First-principles data

- ordered GeSe0.25S0.75 (P-1), Li substitutional on Ge: the study of a defect (r²SCAN+rVV10, against HSE06's band edges) defect's formation energy in mid-gap, under the growth that favours it 0.13 eV
- Cd2HgS3 (Cc), Ag substitutional on Cd: the study of a defect (r²SCAN+rVV10, against HSE06's band edges, with one trapped carrier's self-interaction removed) defect's formation energy in mid-gap, under the growth that favours it 0.70 eV
- MgZn3Se4 (I-42m), Bi on Se's site: the study of a defect (r²SCAN, against HSE06's band edges) defect's formation energy in mid-gap, under the growth that favours it 1.76 eV
- Ag2CdSe3SiTe (Cm), N interstitial: the study of a defect (r²SCAN+rVV10, against HSE06's band edges) defect's formation energy in mid-gap, under the growth that favours it 3.30 eV, interstitial's formation energy in mid-gap, from its element 1.72 eV
- BiO6Y3 (R-3), Cu interstitial: the study of a defect (r²SCAN, against HSE06's band edges) defect's formation energy in mid-gap, under the growth that favours it 2.49 eV, interstitial's formation energy in mid-gap, from its element 2.49 eV
- GaO4Ta (Pnc2), Cu substitutional on Ga: the study of a defect (r²SCAN, against HSE06's band edges) defect's formation energy in mid-gap, under the growth that favours it 0.61 eV
- ordered Mg0.5Zn0.5Se (Pmn21), C substitutional on Se: the study of a defect (r²SCAN+rVV10, against HSE06's band edges, with one trapped carrier's self-interaction removed) defect's formation energy in mid-gap, under the growth that favours it 3.99 eV, defect's formation energy in mid-gap on its cheapest site, under the growth that favours it 3.99 eV
- ordered Mg0.75Cd0.25Te (P-43m), Fe interstitial: the study of a defect (r²SCAN+rVV10, against HSE06's band edges) defect's formation energy in mid-gap, under the growth that favours it 2.15 eV, interstitial's formation energy in mid-gap, from its element 2.15 eV
- HfO6Sr4 (R-3c), Cu interstitial: the study of a defect (r²SCAN, against HSE06's band edges) defect's formation energy in mid-gap, under the growth that favours it 2.38 eV, interstitial's formation energy in mid-gap, from its element 2.38 eV
- As4CdMgSi2 (I-4), Li substitutional on Cd: the study of a defect (r²SCAN, against HSE06's band edges) defect's formation energy in mid-gap, under the growth that favours it 0.16 eV, defect's formation energy in mid-gap on its cheapest site, under the growth that favours it 0.16 eV
- ordered Mg0.75Hg0.25S (P-43m), N substitutional on S: the study of a defect (r²SCAN, against HSE06's band edges) defect's formation energy in mid-gap, under the growth that favours it 3.73 eV
- GaGeO3 (P-31m), Mg substitutional on Ga: the study of a defect (r²SCAN, against HSE06's band edges, with one trapped carrier's self-interaction removed) defect's formation energy in mid-gap, under the growth that favours it 1.24 eV
- ordered InAs0.75P0.25 (Pmm2), H interstitial: the study of a defect (r²SCAN+rVV10, against HSE06's band edges) defect's formation energy in mid-gap, under the growth that favours it 1.38 eV
- KP3Si2 (C2/c), Sc substitutional on Si: the study of a defect (r²SCAN, against HSE06's band edges) defect's formation energy in mid-gap, under the growth that favours it 2.32 eV
- Pb3O4 (P42/mbc), interstitial Li: the study of a defect (r²SCAN, against HSE06's band edges) defect's formation energy in mid-gap, under the growth that favours it 0.57 eV, interstitial's formation energy in mid-gap, from its element -2.26 eV
- BiLaO3 (R3c), F interstitial: the study of a defect (r²SCAN, against HSE06's band edges) defect's formation energy in mid-gap, under the growth that favours it 0.51 eV, interstitial's formation energy in mid-gap, from its element -3.32 eV
- CuGaTe4Zn2 (I-42m), Sb substitutional on Te: the study of a defect (r²SCAN, against HSE06's band edges) defect's formation energy in mid-gap, under the growth that favours it 0.51 eV
- MgN4Ta2 (Cmcm), P interstitial: the study of a defect (r²SCAN, against HSE06's band edges) defect's formation energy in mid-gap, under the growth that favours it -2.26 eV, interstitial's formation energy in mid-gap, from its element -3.41 eV
- S3Tm2 (P21/m), Pd substitutional on Tm: the study of a defect (r²SCAN, against HSE06's band edges) defect's formation energy in mid-gap, under the growth that favours it 1.38 eV
- Bi3NbO7 (C2221), Ni interstitial: the study of a defect (r²SCAN, against HSE06's band edges) defect's formation energy in mid-gap, under the growth that favours it 1.03 eV, interstitial's formation energy in mid-gap, from its element 0.84 eV
- N11Si6Y3 (P4bm), Ni interstitial: the study of a defect (r²SCAN, against HSE06's band edges) defect's formation energy in mid-gap, under the growth that favours it 1.40 eV, interstitial's formation energy in mid-gap, from its element 1.40 eV
- γ-NOTa, Ni interstitial: the study of a defect (r²SCAN, against HSE06's band edges) defect's formation energy in mid-gap, under the growth that favours it 0.52 eV, interstitial's formation energy in mid-gap, from its element 0.52 eV
- S2Sn (Fd-3m), Fe interstitial: the study of a defect (r²SCAN, against HSE06's band edges) defect's formation energy in mid-gap, under the growth that favours it -0.25 eV, interstitial's formation energy in mid-gap, from its element -0.93 eV
- AgSbSe (Pnma), F interstitial: the study of a defect (r²SCAN+rVV10, against HSE06's band edges) defect's formation energy in mid-gap, under the growth that favours it 0.57 eV, interstitial's formation energy in mid-gap, from its element -2.78 eV